First-principles data

compound	space group	system	method	remark	result
oxygen vacancy with an added hydrogen atom near the interface of amorphous SiO2 deposited on β-Ga2O3(-201)	-	1.0 Å into the β-Ga2O3 from interface 1	DFT (r2SCAN)	one site in one model; shallow levels aren't counted; the passivant doesn't stay bonded at the defect; its depth differs with its charge	stable defect charge with Fermi energy at the valence band top of β-Ga2O3 3 e; thermodynamically stable charge state with Fermi level at the conduction band edge of β-Ga2O3 1 e
cubic zinc selenide	-	point defect Pb(Zn)	r2SCAN with HSE06 band edges	-	zero-phonon line for electron capture in charge state +1 1.46 eV; lattice relaxation energy for electron capture by the +1 charge state 0.28 eV; ⟨ħω⟩ (e⁻ capture, initial q = +1) 23 meV; lower limit on the Huang–Rhys factor for electron capture by a center of charge +1 12.1; classical activation energy for non-radiative electron capture by a centre of charge +1 1.25 eV; emission linewidth at 300 K for electron capture by the +1 charge state 0.29 eV
perovskite SrZrO3 with 1 In and 1 Ta both substituting for Zr per 8 formula units	-	lowest arrangement found, stress-free, space group P-1, pseudocubic axes a ≤ b ≤ c	DFT (PBEsol)	not checked against measurements	unit cell parameter a 4.070 Å; b-axis lattice constant 4.081 Å; unit cell parameter c 4.093 Å; formula unit volume V_fu 67.99 Å^3; avg. ∠M–X–M (X = anion linking MX₆ octahedra) 155.3 deg; max. cell-angle deviation from 90° 0.5 deg
amorphous In-Ga-Zn oxide (In:Ga:Zn = 4:1:1)	-	H atom (neighbours Ga at 1.69 Å (which has 3 O), In at 2.08 Å (5 O); nearest O at 2.53 and 2.65 Å) at an O vacancy holding one H (charge +1; as H on metal; the missing O was bonded to 2 In, 1 Ga and 1 Zn; nearest metals Ga at 1.6 Å, Zn at 2.1 Å, In at 2.4 Å, In at 2.5 Å and Ga at 3.2 Å)	LAK on r2SCAN geometries	such values missed their lab check, which had only other elements; a learned potential made the glass	C_Q (e²qQ/h) of ²H 0.043 MHz; η_Q 0.67
TaN (tantalum nitride)	P-62m, hexagonal	one added atom of gallium, having taken the site of one N, which it pushed off	DFT (r2SCAN)	-	Bader charge on Ga -0.48 e; magnetic moment on the Ga atom 0 μ_B; relaxation volume 19.0 Å^3; minimum Ga-N distance 1.99 Å; minimum Ga-Ta distance 2.33 Å
Pd(111) surface, no adsorbates or surface termination groups	-	reaction WF6 → WF5* + F* (dissociative adsorption), 1.05 nm² cell	r2SCAN+rVV10	this method missed its lab check on barriers; r2SCAN+rVV10's magnetism here may be an artefact	activation energy from the adsorbed state 0.98 eV; apparent barrier referenced to separated reactants 0.41 eV; ΔE‡_rev 0.27 eV; energetic span δE, max(E_j − E_i) with state j after state i 0.98 eV
clean GaP(110)	-	etch step *GaF + HF(g) → *GaF-F + H (on 1 P) (HF splitting its H-F bond; once the site has reacted with 1 HF), 1.25 nm² cell	r2SCAN+rVV10	not checked against measurements	E_ads of the reactant prior to reaction (more negative = stronger binding) -1.07 eV
bare m-ZrO2(-111) surface	-	Cl atom (in Cl3Ge; bonded to Ge, and to Zr of the surface; one of 2 alike) of reacted GeCl4 (split into Cl3Ge (on O and Zr) and Cl (on Zr)), coverage 0.75 per nm²	r2SCAN ΔSCF on r2SCAN+rVV10 geometries	its lab check passed, but had no case like this; other products may be lower	binding energy E_b of the chlorine 2p3/2 level with respect to the vacuum level of the surface without adsorbates (calibrated to one measured line) 205.37 eV